{"compound": "tetragonal Zr3Au(110) surface", "space_group": "P4/mmm, no. 123", "system": "6.8 Å film", "method": "HISS+SOC", "remark": "doubtful: it includes the strain energy of another functional's geometry", "surface formation energy [J/m^2]": 1.7}
{"compound": "monoclinic NbCuTe2(001) surface", "space_group": "P21/m, no. 11", "system": "20.6 Å film", "method": "HSE06", "remark": "doubtful: it includes the strain energy of another functional's geometry", "surface formation energy [J/m^2]": 0.4}
{"compound": "orthorhombic MnFeB2(010) surface", "space_group": "Amm2, no. 38", "system": "7.2 Å film", "method": "PBEsol", "surface formation energy [J/m^2]": 3.7}
{"compound": "monoclinic Cd3HgSeTe3(010) surface", "space_group": "Cm, no. 8", "system": "11.3 Å film", "method": "r2SCAN", "surface formation energy [J/m^2]": 0.2}
{"compound": "PtPdNi2", "space_group": "R-3m", "system": "(11-20) surface, 4.0 Å film", "method": "SevenNet-0 (machine-learned potential)", "surface formation energy [J/m^2]": 2.0}
{"compound": "rhombohedral AuIn2Sn2Sb(11-20) surface", "space_group": "R-3m, no. 166", "system": "10.8 Å film", "method": "HSE06", "remark": "doubtful: it includes the strain energy of another functional's geometry", "surface formation energy [J/m^2]": 0.3}
{"compound": "tetragonal ScPdAuAg(100) surface", "space_group": "I-4m2, no. 119", "system": "6.0 Å film", "method": "r2SCAN", "surface formation energy [J/m^2]": 1.5}
{"compound": "orthorhombic Ru3Rh(100) surface", "space_group": "Imm2, no. 44", "system": "8.1 Å film", "method": "PBEsol", "surface formation energy [J/m^2]": 3.7}